{"compound": "Ti2Au2AlGa", "space_group": "P-4m2", "method": "r2SCAN+rVV10", "remark": "doubtful", "mean electron mass [electron masses]": 0.76}
{"compound": "CdBe₄S₃Te₂", "space_group": "Imm2, no. 44", "system": "applied [001]–[100] shear of +3.38%", "method": "HSE06", "computed smallest direct gap [eV]": 2.100, "energy relative to the unstrained cell [meV/atom]": 3.431, "shear stress [GPa]": 1.681}